Li3Ag3H5Br (P3m1); PBEsol; calculated density: 5.230 g/cc; average nearest-neighbour interatomic distance: 2.130 angstrom; a-axis lattice constant: 3.149 angstrom; c-axis length: 15.87 angstrom; mean distance between the hydrogen site and the 6 closest atoms: 2.150 angstrom
ordered Si0.5Ge0.5 (C2/c), under an applied pressure of 0.5 GPa; MS2 (remark: doubtful); electron effective mass m*: 0.26 m_e
HfZrSnSe6 (P3m1); PBE; E_form: -0.7 eV per atom
SnGeSi2O8 (P1), +1% biaxial strain in the (001) plane; LDA; atomic volume: 14 Å³/atom
Ta5NbC6 (P-6), under an applied pressure of 6 GPa; rSCAN; D(E) averaged from about 0.4 eV below to about 0.4 eV above E_F: 0.432 states/eV per atom
MgCdHgSe3 (P3m1), (11-20) in-plane biaxial strain of +1.6%, no out-of-plane cell relaxation; HSE06@PBE; calculated VBM–CBM gap: 0.9 eV
ZnSnPBi (I212121); PBEsol; min. optical phonon freq. at Γ (imag. as negative): 43.73 cm⁻¹
InGaS3 (R3c), (0001) in-plane biaxial strain of +3%, no out-of-plane cell relaxation; SevenNet-l3i5+D3(BJ) (machine-learned potential); min. optical phonon freq. at Γ (imag. as negative): 33.22 cm⁻¹